DFT results

## Mg2Pb2SnS5 (R-3m), (11-20) surface, 5.9 Å film
HSE06 results
calculated minimum direct band gap: 0.957 eV

## ordered ZnS0.8Te0.2 (1 0 0) surface (I-4), 17.4 Å thin film
r²SCAN+D3(BJ) results
calculated minimum direct band gap: 2.178 eV

## Li2BaSrSb2 (P-3m1), (11-20) surface, 4.8 Å film
HISS results
calculated minimum direct band gap: 1.384 eV

## CaInClBr2 (Cmcm)
r²SCAN+SOC results
calculated minimum direct band gap: 3.836 eV